formula & symmetry & functional & density [g/cm³] & energy above competing phases [meV/atom] & cohesive energy [eV/atom] & states at Fermi level [per eV per atom] \\
\hline
molybdenum aluminum silicide Mo12Al3Si & Pmmm, orthorhombic & r²SCAN & 8.73 & -3 & 5.47 & 0.50 \\